Calculated properties

Q: What does HSE give for monoclinic In4Se3S2 (No. 12)?
A: The calculated electronic band gap is 1.88 eV.

Task: estimate the an optimally tuned hybrid with spin-orbit coupling result for orthorhombic SrUO4 (strontium uranate) (No. 57).
Answer: calculated electronic band gap 3.96 eV

Task: estimate the HSE result for rhombohedral ErInTe2 (No. 166) (remark: 4f levels left out).
Answer: calculated electronic band gap 0.40 eV

Q: What does HSE give for Sr2Cd2P3 (C2/m)?
A: The calculated electronic band gap is 1.10 eV.